DFT results

According to DFT-HSE06, a pair made of a Ba substitutional on Hf and a Nb substitutional on Hf (Ba_{Hf}–Nb_{Hf}) in monoclinic hafnium dioxide (charge 0, spin 1/2, about C1 symmetry, nucleus: Ba with 8 O at 2.41 to 3.27 Å, part of the defect, 4.42 Å from the atom with the most spin) (remark: this charge is never the stable one; the isotropic part lacks core polarization) has an isotropic ¹³⁷Ba hyperfine coupling a of 84.2 MHz and an anisotropic ¹³⁷Ba hyperfine parameter b (A∥ = a + 2b) of 27.4 MHz.